First-principles data

Q: What does DFT-PBEsol give for GaVS2 (R-3m, #166)?
A: The ΔHf is -0.72 eV/atom.

Task: estimate the rMS-RPBEl result for ZrNb2Ti3Ge2Si (Amm2) (-1.2% biaxial strain in the (010) plane).
Answer: density of states N(E) averaged over approximately EF ± 0.2 eV 0.340 states/eV per atom